1. wolframite indium niobate: HISS calculated energy gap 5.71 eV
2. Hf₂Al₂C in #166: LDA enthalpy of formation -0.49 eV atom⁻¹
3. Sr2Pb3O8 in C2/m: HSE06 volume 16.3 A^3/atom
4. Ta₆IrRh in #200: PBEsol calculated energy gap 0.00 eV
5. Rb₂NaMnH₆ in #164: AM05 (remark: without LO-TO splitting) maximum zone-center phonon frequency (no LO-TO splitting) 1570 cm⁻¹
6. MoCr3Al2C2 in P3m1, +1% biaxial strain in the (10-10) plane: HSEsol density of states within about 0.2 eV of the Fermi energy 0.344 states/eV per atom, elastic strain energy 3.264 meV/atom, average in-plane stress (tensile positive) 4.792 GPa
7. TaIr in #62: HSE06 (remark: doubtful: it relaxed to a cell whose proportions differ from the given one's by over 8%) lowest zone-center optical phonon frequency (negative if imaginary) 63.50 cm⁻¹
8. Hf2ZrNbS8 in P3m1: rev-vdW-DF2 volume 21.4 A^3/atom
9. MoNbAs₃ in #12: r2SCAN+D3(BJ)-ATM (remark: doubtful: it includes the strain energy of another functional's geometry) enthalpy of formation -0.41 eV atom⁻¹
10. In₄Al₂N₅As in #156: HSE06 calculated energy gap 0.00 eV
11. BaCaTi₂O₆ in #25, under biaxial strain of +2.4% in the (100) plane: PBEsol calculated Eg (direct) 2.698 eV
12. LuHBrI in #164, 15% unlike-species pairs, P3̄m1 ordering: PET-OMat-S (machine-learned potential) (remark: doubtful: it includes the strain energy of another functional's geometry) enthalpy of formation -1.40 eV atom⁻¹